Calculations on Y₄CuAuZn₂ (No. 25) with vdW-DF-C09 yield an E_form of -0.5 eV atom⁻¹.

Calculations on YHfNO2 (I212121) (at 20 GPa) with DSH yield a theoretical energy gap of 4.2 eV.

With r2SCAN meta-GGA, we obtain for In₂GaAlO₆ (No. 8) (biaxially strained by -0.5% in the (010) plane) a cell volume per atom of 12 Å³/atom.

Calculations on Ti₂GaC MAX phase (No. 194) with r2SCAN meta-GGA yield a cell volume per atom of 14 Å³/atom.

With HSE06 hybrid DFT, we obtain for palladium monosilicide (No. 216) a theoretical energy gap of 0.0 eV. Measurements on PdSi (B31, Pnma) find a band gap of 0 eV (a metal, no gap).

Calculations on MgZnC (P4222) with r2SCAN meta-GGA yield an onset of the high-absorption region (α ≥ 10/μm) of 2.192 eV, a reflectivity at 589 nm of 31.08 %, a real refractive index (589 nm) of 3.462, an extinction coefficient k at 589 nm of 0.428, a real refractive index (193 nm) of 2.254 and an extinction coefficient k at 193 nm of 2.400.

Calculations on Ag₅Sn₂ (No. 2) (biaxially strained by +1.6% in the (010) plane) with DFT (PBEsol) yield a N(E) within ~0.2 eV of E_F of 0.319 states/eV per atom, a strain-induced change in total energy of 2.718 meV/atom and a mean in-plane normal stress in the tension-positive convention of 1.465 GPa.

Calculations on Fe11Si5 (Pm-3m) with HISS yield a magnetization M of 1.8 μ_B/atom.

With r2SCAN meta-GGA, we obtain for WSe2 (P-6m2) (+3.6% shear strain between [11-20] and [1-100]) (remark: doubtful) an electron effective mass of 0.55 m_e.

With DFT (PBEsol), we obtain for Fe₂Co (No. 164) (+2.4% biaxial strain parallel to (0001), zero out-of-plane strain) a theoretical energy gap of 0.0 eV.

Calculations on Pd₂BiTe (No. 187) (uniaxial strain ∥ [1-100]: +1.2%) with HISS yield a N(E) within ~0.2 eV of E_F of 0.362 states/eV per atom, an average electron speed at the Fermi level of 6.923 10⁵ m/s, a strain-induced change in total energy of 0.408 meV/atom and a longitudinal stress in uniaxial tension (+) or compression (−) of 0.605 GPa.

With TM, we obtain for orpiment (arsenic trisulfide) (No. 14) (uniaxial strain ∥ [001]: -1.2%) a theoretical min. direct gap of 2.225 eV. Measurements on unstrained As2S3 (phase not stated) find a smallest direct gap of 2.8 eV (single crystal, absorption).

Calculations on Sr₂In₂Se₅ (No. 46) with r2SCANh yield a theoretical energy gap of 1.0 eV.

Calculations on TiRh₄ZnCdAl (No. 99) (uniaxial strain ∥ [001]: +3%, transverse dimensions constant) with r2SCAN meta-GGA yield a theoretical energy gap of 0.0 eV.

With DFT (PBEsol), we obtain for Bi₃SbO₂S₄ (No. 8) (at 3 GPa) a cell volume per atom of 20 Å³/atom.

Calculations on TaTi₃C₂Ge₂ (No. 25) with PET-OMat-S (machine-learned potential) (remark: without LO-TO splitting) yield a highest Γ-point phonon frequency of 696 1/cm.

With GW (G0W0@PBE), we obtain for Ruddlesden–Popper Li₂SrNb₂O₇ (No. 139) (biaxially strained by +1% in the (001) plane) a theoretical min. direct gap of 3.423 eV.

With DFT-LDA, we obtain for C₂H₉N₄Te₄P (No. 9) (remark: doubtful: it includes the strain energy of another functional's geometry) an E_form of -0.2 eV atom⁻¹.

Calculations on Hf₂Ir₂Co₂ZnIn (No. 115) with r2SCAN meta-GGA yield a N(E) within ~0.2 eV of E_F of 0.318 states/eV per atom, a spin polarisation near the Fermi level of 40.68 % and a largest on-site spin moment of 1.199 Bohr magnetons.

Calculations on Ag₄AlGa₃S₈ (No. 5) with WC yield a theoretical min. direct gap of 1.148 eV.

Calculations on Cu₂VTe₃Se (No. 8) with LDA+U yield a N(E) within ~0.2 eV of E_F of 0.569 states/eV per atom.

Calculations on TaMnPd₆ (No. 123) with DFT (PBEsol) yield a cell volume per atom of 15 Å³/atom.

Calculations on EuFe5 (P6/mmm) with PET-OMat-S (machine-learned potential) yield an E_form of 0.2 eV atom⁻¹.

Calculations on MgAgAlTe₃ (No. 8) with HSE06 hybrid DFT yield a mass density of 4.713 g/cm^3, an average nearest-neighbor distance ⟨d_NN⟩ of 2.667 Å, an a of 14.85 Å, a b-axis lattice constant of 4.424 Å, a c lattice constant of 6.449 Å and an angle between the a and c axes of the conventional cell of 115.7 °.